DFT results

Within EAM (force field), intermetallic Ti3Ag in P63/mmc (remark: doubtful: the cell and its end members may not have kept one structure) is found to have an energy of mixing from Ti and Ag in the P63/mmc structure of 3.154 meV/atom.